r2SCAN+rVV10 predicts that anatase TiO2 (001) (bulk I41/amd, free-standing slab, 6 cation layers) ((2×2) cell, 6 H2O(ads)/57 Å² on each side) (remark: not checked against measurements; these methods wrongly put other TiO2 phases below rutile) has an excess energy over bulk rutile (space group P42/mnm) and isolated H2O at 0 K of -153.2 meV per cation and a relative energy of the corresponding bulk phase (bulk rutile, P42/mnm, taken as zero) of -4.3 meV per cation.